First-principles data

With PET-OMat-S+D3(BJ) (machine-learned potential), we obtain for an atomically thin sheet of ZnPS<sub>3</sub> (C2/m) (2-layer-thick film) a cleavage energy of 0.32 J/m2.

With MACE-MPA-0 (machine-learned potential), we obtain for a substitutional In impurity at the Ga site (InGa) in zinc-blende gallium bismuthide (F-43m) (on 1 of 16 sublattice sites) a substitution energy of 0.09 eV.

Calculations on the (010) WGeSi surface (Cmcm) (4.0 Å thin film) with r²SCAN (remark: doubtful: it includes the strain energy of another functional's geometry) yield a surface energy σ of 1.71 J/m2.

Calculations on the (100) CaCdF<sub>4</sub> surface (C2/m) (18.7 Å thin film) with HSE06@PBE yield a valence band maximum below the vacuum level of 9.71 eV.

Calculations on KIn<sub>2</sub>Ga<sub>2</sub> (I4/mmm) with PET-OMAD-S (machine-learned potential) yield an E<sub>form</sub> of -0.14 eV per atom.

Calculations on neutral Ge on the Si site (GeSi) in SnSiGe<sub>2</sub> (R3m) (calculated in a cell of 28 atoms) with r²SCAN yield a D(E) averaged from about 0.4 eV below to about 0.4 eV above E<sub>F</sub> of 0.050 states/eV per atom.

Calculations on the (010) Ga<sub>3</sub>As<sub>2</sub>Sb surface (Imm2) (12.3 Å thin film) with revPBE yield a valence band maximum below the vacuum level of 4.35 eV.

Experimentally, AlCu (C2/m) has a formation enthalpy of -9.8 kcal/mol (298 K). Calculations on AlCu (R-3m) with GGA-PBE (remark: doubtful: it includes the strain energy of another functional's geometry) yield an E<sub>form</sub> of -0.11 eV per atom.

With DFT-LDA, we obtain for the (11-20) GaAlN<sub>2</sub> surface (P3m1) (6.3 Å thin film) (remark: doubtful: it includes the strain energy of another functional's geometry) a surface energy σ of 2.21 J/m2.

With GGA-PBEsol, we obtain for ZrPtSi<sub>2</sub> (Pmn2<sub>1</sub>) an E<sub>form</sub> of -0.80 eV per atom.

Calculations on the (11-20) surface of InAl2Sb3 (P3m1) (4.5 Å film) with GGA-PBE yield a mean nearest-neighbour (NN) spacing of 2.682 angstrom, a slab thickness between the outermost nuclei of 3.130 angstrom and a shortest interatomic distance d<sub>min</sub> of 2.646 angstrom.

With r²SCAN, we obtain for PdPt3S4 (Fmmm) an E<sub>form</sub> of -0.53 eV per atom.